monoclinic SnSe5 [C2/m, No. 12], two-dimensional (2D) nanosheet, 4 ML by HSE06+D3 => calculated smallest direct gap 1.476 eV